Computed values

| Compound | Symmetry | Case | Theory | Workfunction [eV] |
|---|---|---|---|---|
| IrRh₂ (001) | I4₁/amd | 22.8 Å film | r²SCAN+SOC | 5.35 |
| Hf₄ZnAlN₂ (112̄0) | P6̄m2 | 6.4 Å film | DFT (r2SCAN) | 3.22 |
| Cu₂Al₅ (110) | I4/mmm | 9.9 Å film | GAM | 4.31 |
| Cu₃Al (112̄0) | P3m1 | 4.0 Å film | hybrid DFT (HSE06) | 4.54 |
| RuCo₂Ni₂ (100) | C2/m | 10.8 Å film | DFT (r2SCAN) | 4.74 |
| CaNi₂Cu₄ (101) | I4/mmm | 3.8 Å film | HISS | 4.69 |
| AgCu₄Al₃ (112̄0) | P3m1 | 4.1 Å film | hybrid DFT (HSE06) | 4.36 |
| V₅Co (010) | Cmmm | 6.1 Å film | DFT (r2SCAN) | 4.89 |